DFT results

[r2SCAN+rVV10] CH4/TaC(100), clean surface, coverage 0.78 × 10¹⁴ cm⁻², molecular state: shortest nonbonded distance from adsorbate H to surface Ta = 2.73 Å, largest change in C-H bond length on adsorption = 0.005 Å